First-principles data

formula; symmetry; method; remark; ω_max(Γ) [cm^-1]
SnV₂O₆ (tin vanadium oxide); No. 12; DFT-r2SCAN; "has imaginary modes; without LO-TO splitting"; 744
Zn₃In₂S₆ (zinc indium sulfide); No. 156; r²SCAN+rVV10; without LO-TO splitting; 397
C8H6O5Zn; C2/c; r²SCAN+rVV10; without LO-TO splitting; 3331
TlVO3; Pbcm; DFT-r2SCAN; without LO-TO splitting; 977
La3 N5 S2 Ta2; No. 139; DFT-r2SCAN; "has imaginary modes; without LO-TO splitting"; 929
Ba₃SrRe₂O₉ (barium strontium rhenium oxide); No. 176; DFT-r2SCAN; without LO-TO splitting; 803
Al4 O12 Sb2 Sr1; No. 87; DFT-r2SCAN; without LO-TO splitting; 846
SrYCuS₃ (strontium yttrium copper sulfide); No. 63; DFT-r2SCAN; without LO-TO splitting; 303
Al(OH)₂Br·2H₂O; No. 15; r²SCAN+rVV10; without LO-TO splitting; 3741
N3 Sb1 Sc4; No. 194; DFT-r2SCAN; without LO-TO splitting; 562
ordered Hg₀.₂₅Cd₀.₇₅Se; No. 31; r²SCAN+rVV10; without LO-TO splitting; 195
magnesium aluminium hydride; No. 164; r²SCAN+rVV10; "has imaginary modes; without LO-TO splitting"; 2123
Ce1 K3 O8 P2; No. 11; r²SCAN+U; "has imaginary modes; without LO-TO splitting"; 1104
W5Si3-type Cr₅Si₃; -; DFT-r2SCAN; without LO-TO splitting; 563
KTl₂InF₆ (potassium thallium indium fluoride); No. 87; DFT-r2SCAN; "has imaginary modes; without LO-TO splitting"; 492
Ba3 O8 Sb2; No. 166; DFT-r2SCAN; "has imaginary modes; without LO-TO splitting"; 772